Crystal  Symmetry  Case  Method  Result
Br4 I2 Na1 Rb2 Rh1  C2/m, #12  -  r2SCAN  mean clamped-ion dielectric constant 3.480; orientationally averaged refractive index in the long-wavelength limit 1.866
Ag4 Sr1  I4/mmm, #139  -  r2SCAN+rVV10  calculated electronic band gap 0.0 eV
C2 N2 Se2 Sr1  C2/c, #15  -  r2SCAN  E_form -0.5 eV/atom
Ga1 Ni2 Ta1  Fm3̄m, #225  same cell size and shape as HfNi₂Ga  PBEsol  net spin moment 0.0 μ_B/atom
Pt6 Ti1 Zn1  P4/mmm, #123  -  HSE06  calculated electronic band gap 0.0 eV
SrRu2SiP  I4mm  -  HISS+SOC  electronic density of states near the Fermi level (within about 0.2 eV) 0.339 states/eV per atom
AgAlTe₂ (silver aluminium telluride)  I4̄2d, #122  (110) biaxial strain, ε = -1.6%  r2SCAN  min. optical phonon freq. at Γ (imag. as negative) 29.13 cm⁻¹; mean clamped-ion dielectric constant 7.597; orientationally averaged refractive index in the long-wavelength limit 2.756
Br2 Cl3 I1 Rb2 S1  Fmm2, #42  -  PBEsol  E_form -1.0 eV/atom